With rev-vdW-DF2, we obtain for trigonal HfPtS2Se2 (No. 156) a calculated width of the largest electronic gap close to E_F of 0.382 eV and a calculated ε(lowest unoccupied) − ε(highest occupied) of 0.382 eV.